Simulation summary

Co₂₃B₆ (space group No. 225), neutral boron vacancy (V_B), B-rich limit | r2SCAN meta-GGA | E_f 1.44 eV
NbCrCa₂O₆ (space group No. 14), (010) face, top layer 2 O, then Ca, from the bulk band edges | r²SCAN+U | E_vac − E_CBM 3.36 eV
C₂₂H₂₀CuN₄O₆ (space group No. 2), (001) face, top layer H (out of CH), then O, H, CN (out of C₂N), C, H, C, C (out of C₂N), H, C (out of CH) and H | r²SCAN+rVV10 | mean in-plane tensile surface stress 0.1 N/m
Tb₃ONSe₂ (space group No. 12), carbon-for-nitrogen substitution (C_N) | r²SCAN with HSE06 band edges | ZPL position for hole capture by a center of charge -1 1.56 eV | lattice relaxation energy for hole capture by the -1 charge state 0.50 eV | average phonon energy for hole capture in charge state -1 34 meV | HR factor S, lower limit (h⁺ capture, charge state -1) 14.6 | classical barrier for nonradiative hole capture in charge state -1 0.56 eV | PL peak position for radiative hole capture by the -1 charge state 1.06 eV
CoNa₆S₄ (space group No. 186), (10-10) face, top layer Na, then 2 Na, from the bulk band edges | r2SCAN meta-GGA | E_vac − E_CBM 1.37 eV
3R-GaAgO₂, excess electron self-trapped as a small polaron | r2SCAN meta-GGA (remark: no self-trapped carrier was found) | polaron binding energy 0.00 eV
AgInSeS (space group Cc), F on S's site, in the growth that favours it most | r²SCAN+rVV10 with HSE06 band edges (remark: further charges may be stable) | formation energy (EF = Eg/2) 1.05 eV
SrTe₂F₁₀ (space group No. 15), native fluorine interstitial (Fᵢ) | r²SCAN+rVV10 with HSE06 band edges | number of unpaired electrons (q = +1) 0.00 | number of unpaired electrons (q = 0) 1 | number of unpaired electrons (q = -1) 0.00
MgZn₂As₂O₈ (space group No. 14), oxygen vacancy (V_O), Wyckoff 4e, fractional coordinates (0.28, 0.64, 0.46), defect formation energy minimized over allowed chemical potentials | r²SCAN with HSE06 band edges (remark: further charges may be stable) | E_f(q = +2, EF = E_VBM) -3.30 eV | E_f(q = +1, EF = E_VBM) -0.60 eV | E_f(q = 0, EF = E_VBM) 1.06 eV
In₅AgSe₈ (space group No. 111), tin-for-indium substitution (Sn_In), Wyckoff position 4m (0, 0.5, 0.25) | r²SCAN+rVV10 with HSE06 band edges | trap level Et − Ev (0/+) 1.14 eV | trap depth Ec − Et (0/+) 0.04 eV
Rh₂HgSe₄ (space group No. 227), lanthanum-for-mercury substitution (La_Hg), under the most favorable growth conditions for the defect | r²SCAN with HSE06 band edges (remark: further charges may be stable) | formation energy (EF = Eg/2) 1.84 eV
HgMg₂Se₃ (space group No. 9), lanthanum-for-mercury substitution (La_Hg), under the most favorable growth conditions for the defect | r²SCAN+rVV10 with HSE06 band edges (remark: further charges may be stable) | E_f(q = +1, EF = E_VBM) 0.18 eV | E_f(q = -1, EF = E_VBM) 4.60 eV
VMoO5 (space group Cm), Mo and V on each other's sites, charge: 0 | r²SCAN+U | antisite pair formation energy (nearby sites) -0.04 eV
Ti₄Gd₂O₁₁ (space group No. 15), (10-1) face, top layer O, then O and Gd, from the bulk band edges | HSE06 hybrid DFT | IP 8.29 eV
PbLi₃KO₄ (space group No. 2), (010) face, top layer K, then O | r2SCAN meta-GGA | calculated surface band gap 2.09 eV
Mn₂GeO₄ (space group No. 62), (110) face, top layer 2 O, then GeO, from the bulk band edges | r²SCAN+U | E_vac − E_CBM 3.86 eV
Ba2Cu2Cd2S5 (space group C2/m), Li on Cd's site, in the growth that favours it most | r²SCAN with HSE06 band edges (remark: further charges may be stable) | formation energy (EF = Eg/2) -0.25 eV
Rb2PtAs2 (space group Cmcm), (110) surface, ending in Rb over As and Rb | r²SCAN+rVV10 (remark: The ionisation energy lies outside the usual range, so it may be wrong) | empty surface state depth below EC 0.13 eV | mean in-plane tensile surface stress 0.2 N/m
Cd2ZnTe3 (space group Cc), (010) surface, ending in CdZnTe2 over Te | r²SCAN+rVV10 | mean in-plane tensile surface stress 0.3 N/m
SrGeTeO6 (space group P312), interstitial H, in the growth that favours it most | r²SCAN with HSE06 band edges | E_f(q = +1, EF = E_VBM) -2.35 eV | E_f(q = 0, EF = E_VBM) 1.87 eV | E_f(q = -1, EF = E_VBM) 5.87 eV
zinc-blende ZnS (space group F-43m), Sb on S's site | DD-RSH-CAM | spectral width of the emission at T = 300 K (e⁻ capture, initial q = 0) 0.40 eV
Sc2Te3 (space group C2/m), (10-1) surface, ending in Sc2Te3 over Sc2Te3, from the bulk band edges | HSE06 hybrid DFT | IP 5.00 eV
WY₂O₆ (space group No. 19), (011) face, top layer a half-occupied layer of O, then a half-occupied layer of O and WO | r2SCAN meta-GGA | outward displacement of the outermost O atoms relative to the slab centre -0.43 Å
AlP₀.₁₀₈As₀.₈₉₂ (space group No. 216), statistically disordered mixed crystal | HSE06 hybrid DFT | calculated energy band gap 2.09 eV